A Cd substitutional on Si in 4H-CSi (4H polytype, charge 0, spin 1, on the hexagonal site of Si, about Cs symmetry, nucleus: Cd with 4 C at 2.11 to 2.20 Å, part of the defect, 2.18 Å from the atom with the most spin) was studied in HSE06 (remark: the isotropic part lacks core polarization), where its isotropic ¹¹¹Cd hyperfine coupling a equals 327 MHz and its axial ¹¹¹Cd hyperfine coupling b (A∥ = a + 2b) equals 42.2 MHz.